Compound	Space group	Case	Theory	Remark	Result
aluminum and fluorine co-doped monoclinic ZrO2 (P21/c) with cation-site and anion-site dopant fractions of 3.12% and 1.56% respectively	-	cell and ions relaxed to zero stress, single Zr31AlO63F SQS cell	HSE06 on r²SCAN+rVV10 geometries	not checked against measurements	theoretical energy gap (counting any defect levels) 5.2 eV
an intermediate of the gas-phase ligand exchange Ta(CH3)3Cl2 + AlH3 → TaH(CH3)3Cl + AlH2Cl	-	singlet, with both the old and the new bonds	ωB97X-D3(BJ)	-	aluminum–chlorine distance for the bond that the reaction forms 2.23 Å; MBO(Al–Cl) for the bond formed during the reaction 0.73
vanadium on W's site in free-standing monolayer WS2 (2H) under 2% biaxial compression	-	-	HSE06 hybrid DFT	such sites, shapes and spins missed their lab check	total spin moment, charge state +1 2 μ_B; nearest-neighbour V–S distance in charge state +1 2.33 Å; net Bader charge of V in the +1 charge state 1.44 e; total spin moment, charge state 0 1 μ_B; nearest-neighbour V–S distance in charge state 0 2.30 Å; net Bader charge of V in the 0 charge state 1.43 e
Al2CuMg	Cmcm	(001) top surface, current in that plane and perpendicular to [100], single crystal with fully diffuse surfaces	r²SCAN + a Boltzmann size-effect model	not checked against measurements; its bulk resistivity comes from a calculation that missed its lab check	thin-film resistivity at 295 K and 5 nm thickness 20.9 μΩ·cm; thin-film resistivity at 295 K and 10 nm thickness 15.4 μΩ·cm; thin-film resistivity at 295 K and 20 nm thickness 12.1 μΩ·cm
pristine (001) facet of C54-type TiSi2	-	surface Si atom (bonded to 3 Si and 4 Ti, and to O of the adsorbate; level with the adsorbate-free surface's top heavy atom) beside intact adsorbed acetic acid, surface coverage 0.64 nm⁻²	PBEsol ΔSCF on r²SCAN+rVV10 geometries	its lab check passed, but had no case like this; the thin slab distorts; the surface is metastable, as it has a lower form	silicon 2p3/2 electron binding energy below the Fermi level after calibration against a single experimental peak 99.92 eV; Si 2p3/2 relative binding energy (substrate line set to zero) 0.77 eV
Si3Ge (P-4m2) doped with aluminum to 7.5×10²⁰ cm⁻³ (6.25% of the germanium sites)	-	ordered-alloy model without spin-orbit coupling, periodic arrangement of neutral dopant atoms, undoped bulk r2SCAN cell dimensions	LAK on r²SCAN geometries	not checked against measurements	E_V − E_F 0.263 eV; E_C − E_F 1.161 eV
delta-Ni3Sb	-	axes labelled so that a is shorter than b	RPBE	not checked against measurements	resistivity–mean free path product for transport along a, constant-λ approximation 7.15 ×10⁻¹⁶ Ω m²; resistivity–mean free path product for transport along b, constant-λ approximation 12.5 ×10⁻¹⁶ Ω m²; (ρ₀λ)_c, constant mean free path 9.39 ×10⁻¹⁶ Ω m²; direction-averaged ρ₀λ product (constant mean free path approximation) 9.19 ×10⁻¹⁶ Ω m²
AlN	P6_3mc	iron on the aluminum sublattice at a threading screw dislocation with b = [0001], b = [0001], line direction [0001], lowest-energy core found, one defect every 10.0 Å along the line	dielectric-dependent r²SCAN hybrid on r²SCAN geometries	the same calculation in r2SCAN missed its lab check in Si	defect–dislocation interaction energy at defect charge q = 0, with attraction counted as positive 1.04 eV
EtCp adsorbed on Ru(10-11)	-	-	rev-vdW-DF2	-	smallest bond length between C of the adsorbate and Ru of the surface 2.15 Å; maximum C–C bond distance in the adsorbate 1.52 Å
aminated m-HfO2(001) with 3.8 bridging NH2 and 3.8 bridging OH per nm²	-	etch step *Hf + *OH + HBr(g) → *Hf-Br + H2O(g) (HBr turning OH into H2O), cell area 1.06 nm²	r²SCAN+rVV10	the surface is metastable, as it has a lower form	transition-state Bader charge of the reacting O atom -1.31 e; transition-state Bader charge of the reacting Br atom -0.46 e; transition-state Bader charge of the reacting H atom 0.37 e
gaseous TaCl4(NEtMe)	-	name: tetrachloro(ethylmethylamido)tantalum	ωB97M-V//ωB97X-D3(BJ)	-	weight of Ta-centered 5d orbitals in the relaxed anion's excess-electron orbital 74 %; weight of Cl-centered 3p orbitals in the relaxed anion's excess-electron orbital 16 %; weight of the relaxed anion's excess-electron orbital outside the span of the occupied free-atom shells 7 %; root-mean-square orbital radius r_rms of the excess electron (relaxed anion) 1.7 Å
the aqueous equilibrium [Au(CH4N2S)(H2O)]⁺ + CH4N2S ⇌ [Au(CH4N2S)2]⁺ + H2O	-	ligand, in any protonation state: thiourea	ωB97M-V/SMD//B3LYP-D4 with no outer waters	this method missed its lab check; the method's mean absolute error on like measurements is 8.1 log units	decadic logarithm of the complexation constant at 25 °C 12.9; Δ_rG° at 25 °C -73.7 kJ/mol
reaction C2* → 2 C* on Co/Si-terminated CoSi(100) precovered with 15.4 Si per nm²	-	A = 1.17 nm²	harmonic transition-state theory on r²SCAN+rVV10//rev-vdW-DF2	the same calculation in rev-vdW-DF2 missed its lab check on clean surfaces' barriers; the surface itself rearranges; the layer rearranges into a higher form than its reference, and a lower one may exist; the slab's lower magnetic state isn't used	base-10 logarithm of the forward reaction rate constant in s⁻¹ at 200 °C -1.0; base-10 logarithm of the forward reaction rate constant in s⁻¹ at 300 °C 1.5; base-10 logarithm of the forward reaction rate constant in s⁻¹ at 400 °C 3.2; common logarithm of the rate constant of the back reaction in s⁻¹ per site, at 300 °C and unit coverages -5.4
SiC	F-43m	perfect dislocation of pure screw character, Burgers vector 1/2⟨110⟩, line along ⟨110⟩, core structure: shuffle set, in the middle of a six-membered ring, dipole array with cores 15 Å apart	HSE06 on r²SCAN geometries	this method missed its lab check	highest occupied level relative to the bulk VBM (bulk band gap 2.23 eV) 0.30 eV; LUMO energy above the bulk valence-band edge, with a bulk bandgap of 2.23 eV 2.17 eV
β-Si3N4(0001) surface terminated with 6.0 NH2 and 6.0 NH per nm²	-	band of the C-C stretch of CH3 bonded to C (mixed with the rock of CH3 bonded to C; one mode per cell) at the reacting site after the step N-H* + Hf(NEtMe)4 → N-Hf(NEtMe)3* + HNEtMe, simulation cell of 1.5 nm²	r²SCAN+rVV10	such values missed their lab check in r2SCAN+rVV10; the product may have lower forms	harmonic frequency 1058 1/cm
clean W(100) surface	-	one impact of a neutral 8 eV He atom, incident along the normal, on a line that passes 0.77 Å from W at the top and 1.23 Å from W 1.5 Å below the top, slab at 0 K, at the moment of the greatest force on the projectile	r²SCAN+rVV10 on r²SCAN geometries	not checked against measurements; one trajectory, not a mean	P.E. w.r.t. the resting slab and a non-interacting projectile 5.97 eV
single W atom adsorbed on the bare (001) surface of W2N in the tetragonal β-Mo2N structure	-	no reaction with the surface	DFT (PBEsol)	the same calculation in r2SCAN+rVV10 missed its lab check; rests on an intact structure that is metastable against reacting with the surface; the surface is metastable, as it has a lower form	E_b = E_slab + E_atom − E_slab+atom 6.66 eV
bilayer of PtSSe (S-Pt-Se from the bottom) on H-MoTe2 with its upper layer shifted 1/6 of the cell's long diagonal from AbA AbC stacking	-	sites lettered from the bottom, anions in capitals, strained to a common lattice, AbA BcA is at 1/3	r²SCAN+rVV10	not checked against measurements	total energy minus that of the AbA BcA-stacked structure 75.14 meV per unit cell; vertical distance between the nearest atomic planes of adjacent layers 3.626 Å; electrostatic potential step Δφ across the slab (vacuum above minus below) 488.8 mV
reaction Ta(HN(CH3)2)(N(CH3)2)(NH2)* → Ta(N(CH3)2)(NH2)* + HN(CH3)2* on N-terminated ε-TaN(10-11)	-	-	rev-vdW-DF2	this method puts whole depositions too far uphill	ΔE_rxn (species adsorbed separately) -0.59 eV
Ru atom inserted into amorphous HfSiO4	-	q = +4, midgap Fermi level, mean over the most stable site in each supercell	r2SCAN meta-GGA	not checked against measurements; a learned potential made the glass	E_sol (ref. bulk Ru) 6.23 eV; solution energy relative to an isolated Ru atom -0.04 eV
Si3N4 on Si(001)	-	N atom (bonded to 3 Si at 1.74 to 1.76 Å; 5.9 Å from the defect's centre; 0.8 Å into the amorphous Si3N4 from the interface) at a Si vacancy with added 2 H (charge -1; spin moment 1 μB; 4.3 Å into the Si from the interface) in a stack	PBEsol ΔSCF on HSE06 geometries	atoms' shifts narrowly missed their lab check; one small model of the interface; the mean of any spin-split line	N 1s core-level shift (CLS) referenced to the same atom in the defect-free cell -0.26 eV
gas-phase silylation reaction Rh(CH2CHCH2)3 + SiH4 → Rh(CH2CHCH2)2(SiH3) + CH3CHCH2	-	-	ωB97M-V//ωB97X-D3(BJ)	-	Eckart tunnelling factor κ at 100 °C for the highest TS 1.4; Eckart tunnelling factor κ at 200 °C for the highest TS 1.3; Eckart tunnelling factor κ at 300 °C for the highest TS 1.2; Eckart tunnelling factor κ at 400 °C for the highest TS 1.1
CH⁻ + O dissociation channel of isolated HCO⁻	-	-	ωB97M-V//ωB97X-D3(BJ)	not checked against measurements	dissociation energy (T = 0 K) 7.40 eV
NH3 on fluorinated wurtzite ZnO(10-10) with 11.9 F/nm²	-	adsorbed as the whole molecule, 0.75 per square nanometre	r²SCAN+rVV10	the surface is metastable, as it has a lower form; a bond of the surface opens	shortest N_ads–Zn_surf bond distance 2.01 Å; min. d(H···F), H-bond with the adsorbed molecule's N-H as the donor 2.10 Å; largest Δr(N–H) upon adsorption 0.009 Å